With transition-state theory on rev-vdW-DF2//r²SCAN+rVV10, we obtain for WF6 adsorbed on a full inhibitor layer of (dimethylamino)trimethylsilane (bound by SiMe3(NMe2) + H* → SiC3H9* + C2H7N; 2.8 per nm²), less one molecule per cell, on a-SiO2 (4.1 OH/nm²) (1.45 nm² supercell, gas pressure 10 Pa) (remark: not checked against measurements; one patch of a glass that a learned potential made; the slab has a lower form; with estimated vibrations) a log10 of the equilibrium fractional coverage by the intact molecule at 400 °C, ignoring reactions of -10.2.
Calculations on HfCl4 adsorbed on a full inhibitor layer of acetic acid (bound by AcOH → C2H3O2* + ½ H2; 6.7 per nm²) on clean (111) surface of copper (1.48 nm² supercell, gas pressure 10 Pa) with transition-state theory on optB88-vdW//r²SCAN+rVV10 (remark: not checked against measurements; the inhibitors move aside, over an unknown barrier; with estimated vibrations) yield a log10 of the equilibrium fractional coverage by the intact molecule at 250 °C, ignoring reactions of -3.8.